Simulation summary

ordered Zr₀.₅Ti₀.₅As (P6₃mc) by DFT (r2SCAN) -> length of lattice vector a 3.742 angstrom, c-axis length 12.45 angstrom
AlGa₂P₃ (C2) by DFT (r2SCAN) -> length of lattice vector a 12.20 angstrom, b lattice parameter 5.458 angstrom, c-axis length 7.718 angstrom, mass per unit volume 3.532 g cm⁻³, mean NN distance 2.362 angstrom, β (conventional cell) 108.4 degrees
Zr₃Hf₃CN₅ (Pmm2) by DFT (r2SCAN) -> length of lattice vector a 3.237 angstrom, b lattice parameter 4.572 angstrom, c-axis length 9.719 angstrom
In₂BiSbTe₆ (Cm), point defect Se_Te (site 6 of 6), 1/18 substitution by rVV10 -> length of lattice vector a 7.619 angstrom, b lattice parameter 4.389 angstrom, c-axis length 20.18 angstrom, average nearest-neighbor distance at the 3-coordinate dopant site 2.776 angstrom, relative change in volume per atom -1.050 %
SnWS₂Te₂ (Cm) by r2SCAN+rVV10 -> length of lattice vector a 13.15 angstrom, b lattice parameter 3.428 angstrom, c-axis length 6.854 angstrom
Ga₃Co₇ (C2/m) by DFT (r2SCAN) -> length of lattice vector a 12.12 angstrom, b lattice parameter 4.018 angstrom, c-axis length 4.939 angstrom, mass per unit volume 8.932 g cm⁻³, mean NN distance 2.432 angstrom, β (conventional cell) 106.0 degrees
Al₂In₅As₇ (I4̄m2), point defect Ti_In (site 3 of 3), 1/10 substitution by DFT (r2SCAN) -> length of lattice vector a 4.206 angstrom, c-axis length 42.02 angstrom, average nearest-neighbor distance at the 4-coordinate dopant site 2.543 angstrom, relative change in volume per atom -0.709 %
Zn₂Ba₂AsSbF₂ (P4mm) by DFT (r2SCAN) -> length of lattice vector a 4.336 angstrom, c-axis length 9.709 angstrom
ordered ZnS₀.₂₅Se₀.₇₅ (P4̄m2) by DFT (r2SCAN) -> length of lattice vector a 3.959 angstrom, c-axis length 11.18 angstrom
SnAu₄Pd (P1̄) by DFT (r2SCAN) -> length of lattice vector a 4.185 angstrom, b lattice parameter 5.239 angstrom, c-axis length 5.688 angstrom, mass per unit volume 15.68 g cm⁻³, mean NN distance 2.812 angstrom, mean separation ⟨d⟩ between tin and its 12 closest neighbors 2.945 angstrom
PtRu₆Nb₅ (C2/m), point defect Zr_Nb (site 3 of 3), 1/10 substitution by DFT (r2SCAN) -> length of lattice vector a 8.042 angstrom, b lattice parameter 12.86 angstrom, c-axis length 4.317 angstrom, average nearest-neighbor distance at the 8-coordinate dopant site 2.741 angstrom, relative change in volume per atom 0.729 %
Cu₃Ag (Imma) by DFT (r2SCAN) -> length of lattice vector a 3.688 angstrom, b lattice parameter 3.774 angstrom, c-axis length 14.88 angstrom, mass per unit volume 9.574 g cm⁻³, mean NN distance 2.551 angstrom, shortest interatomic distance 2.482 angstrom